DFT results

LaSbFe₂O₆ (R32, #155) was studied in DFT (PBEsol), where its density of states within about 0.2 eV of the Fermi level equals 0.562 states/eV per atom, its spin polarisation near the Fermi level equals -64.18 % and its largest spin moment on one atom equals 2.622 μB. VS2 (P42/mnm) was studied in r2SCAN meta-GGA, where its density of states within about 0.2 eV of the Fermi level equals 0.729 states/eV per atom. LaGa₂ (P6/mmm, #191) was studied in DFT (PBEsol), where its density of states within about 0.2 eV of the Fermi level equals 0.551 states/eV per atom, its mean Fermi velocity equals 4.583 10⁵ m/s, its Drude plasma energy (mean over directions) equals 3.936 eV, its Drude plasma energy (in the basal plane) equals 4.186 eV, its Drude plasma energy (along c) equals 3.382 eV and its resistivity times mean free path, ρλ (mean over directions) equals 16.89 10⁻¹⁶ Ω m². Within DFT (PBEsol), IrWO₅ (Amm2, #38) ((001)-plane biaxial strain: +1.6%, cell clamped out of plane) is found to have a density of states within about 0.2 eV of the Fermi level of 0.287 states/eV per atom, an energy relative to the unstrained cell of 12.56 meV/atom and a mean in-plane stress, positive in tension of 9.385 GPa. ordered Hf₀.₅Zr₀.₅Ni₃ (P6̄m2, #187) ((101̄0)-plane biaxial strain: -1.5%, cell clamped out of plane) was studied in vdW-DF-C09, where its density of states within about 0.2 eV of the Fermi level equals 0.239 states/eV per atom. TaSi₃Ge₄ (P4̄3m, #215) was studied in GFN1-xTB (tight binding), where its density of states within about 0.2 eV of the Fermi level equals 0.720 states/eV per atom, its shear modulus (Hill average) equals 18.84 GPa, its Young's modulus (Hill average) equals 52.32 GPa, its elastic constant C11 equals 96.17 GPa, its elastic constant C12 equals 68.83 GPa and its elastic constant C44 equals 23.36 GPa. Within DFT (PBE), Sn₂HgSeTe₂ (P3m1, #156) is found to have a density of states within about 0.2 eV of the Fermi level of 0.398 states/eV per atom. Within r2SCAN meta-GGA, Ni2Cu3 (C2/m) (+2.4% biaxial strain in the (001) plane, other dimensions held) (remark: doubtful) is found to have a density of states within about 0.2 eV of the Fermi level of 0.753 states/eV per atom. ordered Sn₀.₃₇₅Ge₀.₃₇₅Si₀.₂₅ (P3m1, #156) ((112̄0) in-plane biaxial strain of +1%) was studied in r2SCAN meta-GGA, where its density of states within about 0.2 eV of the Fermi level equals 0.038 states/eV per atom. Within r2SCAN meta-GGA, ZrV₄N₅ (Immm, #71) is found to have a density of states within about 0.2 eV of the Fermi level of 0.674 states/eV per atom. Within r2SCAN+SOC, antiperovskite Sc₃InN ((001)-plane biaxial strain: -4.5%, cell clamped out of plane) is found to have a density of states within about 0.2 eV of the Fermi level of 0.409 states/eV per atom. Within SCAN, antiperovskite Cr₃GaN ((001) in-plane biaxial strain of +2%) is found to have a density of states within about 0.2 eV of the Fermi level of 0.894 states/eV per atom. NbWO4 (P-6m2) (+1.5% biaxial strain in the (0001) plane) was studied in PBE+rVV10L, where its density of states within about 0.2 eV of the Fermi level equals 0.423 states/eV per atom. Within DFT (PBE), dipalladium silicide (Fm3̄m, #225) is found to have a density of states within about 0.2 eV of the Fermi level of 0.596 states/eV per atom and a mean Fermi velocity of 5.446 10⁵ m/s. Within DFT (PBE), ZrWC2 (P-6m2) (-1.2% biaxial strain in the (0001) plane) is found to have a density of states within about 0.2 eV of the Fermi level of 0.630 states/eV per atom and a mean Fermi velocity of 3.191 10⁵ m/s. Within vdW-DF, Hf₂TiSe₆ (R3̄, #148) (remark: doubtful) is found to have a density of states within about 0.2 eV of the Fermi level of 0.094 states/eV per atom. Within DFT (PBEsol), LiLaBi2 (P4/nmm) (-1.5% uniaxial strain along [110]) (remark: doubtful) is found to have a density of states within about 0.2 eV of the Fermi level of 0.287 states/eV per atom and an energy relative to the unstrained cell of 0.935 meV/atom. Within DFT (PBE), InAl₂P₃ (P3m1, #156) (remark: doubtful) is found to have a density of states within about 0.2 eV of the Fermi level of 0.348 states/eV per atom. Within DFT (PBEsol), ordered Hf₀.₂₅Zr₀.₇₅N (Pm3̄m, #221) is found to have a density of states within about 0.2 eV of the Fermi level of 0.322 states/eV per atom. TaCrN2 (P-3m1) was studied in DFT (PBEsol), where its density of states within about 0.2 eV of the Fermi level equals 0.597 states/eV per atom, its mean Fermi velocity equals 3.662 10⁵ m/s and its largest spin moment on one atom equals 0.000 μB. Within DFT (PBE), TaNbC (P3m1, #156) ((0001)-plane biaxial strain: +1.5%, cell clamped out of plane) is found to have a density of states within about 0.2 eV of the Fermi level of 0.303 states/eV per atom. Within DFT-LDA, gold (I4/mmm, #139) is found to have a density of states within about 0.2 eV of the Fermi level of 0.290 states/eV per atom and a mean Fermi velocity of 13.63 10⁵ m/s. Within revPBE, WBC (P6̄m2, #187) is found to have a density of states within about 0.2 eV of the Fermi level of 0.515 states/eV per atom and a mean Fermi velocity of 5.141 10⁵ m/s. Within DFT (PBE), SnBi (P6₃/mmc, #194) is found to have a density of states within about 0.2 eV of the Fermi level of 0.536 states/eV per atom. antiperovskite Co₃SnC ((001) in-plane biaxial strain of +1.2%) was studied in DFT (PBE), where its density of states within about 0.2 eV of the Fermi level equals 0.762 states/eV per atom, its spin polarisation near the Fermi level equals -26.05 %, its largest spin moment on one atom equals 0.670 μB, its energy relative to the unstrained cell equals 3.735 meV/atom and its mean in-plane stress, positive in tension equals 4.378 GPa. Within r2SCAN+SOC, LiInTe2 (R-3m) (remark: doubtful) is found to have a density of states within about 0.2 eV of the Fermi level of 0.095 states/eV per atom. Within DFT-LDA, ordered Nb₀.₅Ta₀.₅S₂ (P2/m, #10) (at a pressure of 1 GPa) is found to have a density of states within about 0.2 eV of the Fermi level of 0.498 states/eV per atom. Within r2SCAN meta-GGA, a two-dimensional (2D) nanosheet of Ge₂P₂Te (remark: doubtful) is found to have a density of states within about 0.2 eV of the Fermi level of 0.352 states/eV per atom. GeSi₂C₂Sn (Imm2, #44) (at a pressure of 6 GPa) was studied in r2SCAN meta-GGA, where its density of states within about 0.2 eV of the Fermi level equals 0.226 states/eV per atom. Within TPSS, ordered Ta₀.₂₅Nb₀.₇₅C (Pmmm, #47) is found to have a density of states within about 0.2 eV of the Fermi level of 0.342 states/eV per atom. KZn₂ (Fd3̄m, #227) was studied in DFT (PBEsol) (remark: doubtful), where its density of states within about 0.2 eV of the Fermi level equals 0.527 states/eV per atom. NbMoSeTe₃ (P3m1, #156) was studied in rev-vdW-DF2, where its density of states within about 0.2 eV of the Fermi level equals 0.670 states/eV per atom.